La<sub>3</sub>MnON<sub>4</sub> [I4/mcm] by GGA-PBE -> heat of formation -1.5 eV atom⁻¹
Eu<sub>2</sub>WO<sub>2</sub>N<sub>2</sub> [I4/mmm] by r2SCAN+rVV10 -> heat of formation -2.1 eV atom⁻¹
orthorhombic copper germanium selenide by HSE -> heat of formation -0.4 eV atom⁻¹ [experimental value: formation enthalpy -174.5 kJ/mol (298 K, EMF)]
BaInSn [Imm2] by r²SCAN -> heat of formation -0.7 eV atom⁻¹
CsAg<sub>2</sub>F<sub>6</sub> [I422] by r²SCAN -> heat of formation -1.7 eV atom⁻¹
Al(OH)F2 [I4122] by GGA-PBE -> heat of formation -2.7 eV atom⁻¹
PbCuScS<sub>3</sub> [Cmcm] by r²SCAN -> heat of formation -1.2 eV atom⁻¹
Mg<sub>5</sub>Mn<sub>2</sub>O<sub>8</sub> [Immm] by PBE+U -> heat of formation -2.6 eV atom⁻¹
cubic BaFeO<sub>3</sub> [Pm-3m] by r²SCAN -> heat of formation -2.2 eV atom⁻¹
Ag<sub>2</sub>TaNbS<sub>4</sub> [P3m1] by r2SCAN+rVV10 -> heat of formation -0.9 eV atom⁻¹
Cd<sub>2</sub>InTaO<sub>6</sub> [P2<sub>1</sub>/c] by HSE -> heat of formation -1.9 eV atom⁻¹
LiCoCr4O8 [F-43m] by r2SCAN+U -> heat of formation -2.2 eV atom⁻¹
Rb2BiF5 [Cmcm] by r²SCAN -> heat of formation -2.8 eV atom⁻¹
strontium orthosilicate [Fd-3m] by r²SCAN -> heat of formation -2.9 eV atom⁻¹ [experimental value: Sr2SiO4 (phase not stated): formation enthalpy -2304.5 kJ/mol (298 K)]
AuAsSe [P2<sub>1</sub>/c] by r2SCAN+rVV10 -> heat of formation -0.1 eV atom⁻¹
double perovskite barium magnesium tungstate by r²SCAN -> heat of formation -3.0 eV atom⁻¹